Calculated properties

r2SCAN meta-GGA run on GaGe15Hf24 (Imm2, no. 44) finished: average volume per atom = 18.8 Å3/atom
r²SCAN+rVV10 run on Hf2CuAs (P21/m) finished: average volume per atom = 17.2 Å3/atom